First-principles data

[r2SCAN] TbRhSn (P-62m, no. 189): plasma frequency = 3.33 eV, rms Fermi velocity = 3.60 ×10⁵ m/s, resistivity times mean free path = 18.8 ×10⁻¹⁶ Ω m², lowest plasma frequency = 2.76 eV, highest plasma frequency = 4.24 eV, resistivity times mean free path along best axis = 11.9 ×10⁻¹⁶ Ω m²